Simulation summary

| Formula | Space group | Method | Formation energy [eV per atom] | experiment |
|---|---|---|---|---|
| PbO | P4/nmm | PBE | -1.09 | formation enthalpy -219 kJ/mol (litharge (red), 298.15 K) |